r2SCAN predicts that Al1 Ga2 Hf1 [No. 139] has a quadrupole coupling size (Ga) of 20.8 MHz, a highest NQR line (Ga) of 10.4 MHz, a field gradient Vzz (Al) of 4.10 ×10²¹ V/m², a field gradient's asymmetry (Al) of 0.00, a quadrupole coupling size (Al) of 14.5 MHz and a highest NQR line (Al) of 4.36 MHz. r2SCAN gives Nb1 Si1 Y1 [No. 129] a formation energy of -0.72 eV/atom. r²SCAN+rVV10 gives RbSnBrF2 [P21/m] a nearest neighbours (Sn–F) of 2.02 Å, a nearest neighbours (Rb–F) of 2.77 Å and a nearest neighbours (Sn–Br) of 2.93 Å. HSE06 predicts that I2 Nd1 Np1 O2 [No. 99] (remark: 4f levels left out) has a computed band gap of 3.11 eV. r2SCAN predicts that Bi25 O38 [No. 1] has a magnetic moment of 0.02 μB/atom. r2SCAN predicts that La5Rh2Ga5 [C2/m] has a unscreened plasma energy of free electrons of 2.46 eV, a least unscreened plasma energy over polarisations of 2.20 eV, a lowest plasmon of 12.49 eV, a plasmonic quality −ε1/ε2 at 633 nm of 0.18, a sunlight absorbed by an opaque piece of 41 % and a daylight through a 10 nm film of 28 %. r2SCAN gives Co1 Fe6 Ni1 [No. 166] an electrons per atom (filled shells, Fe 3d) of 6.8, a band centre from the Fermi level (filled shells, Fe 3d) of -2.69 eV, an electrons per atom (filled shells, Co 3d) of 7.8, a band centre from the Fermi level (filled shells, Co 3d) of -2.71 eV, an electrons per atom (filled shells, Ni 3d) of 8.7 and a band centre from the Fermi level (filled shells, Ni 3d) of -3.11 eV. r2SCAN gives Al2 Ni1 [No. 139] a unscreened plasma energy of free electrons of 6.49 eV, a least unscreened plasma energy over polarisations of 5.54 eV, a lowest plasmon of 16.72 eV, a plasmonic quality −ε1/ε2 at 633 nm of 0.13, a sunlight absorbed by an opaque piece of 39 % and a daylight through a 10 nm film of 37 %.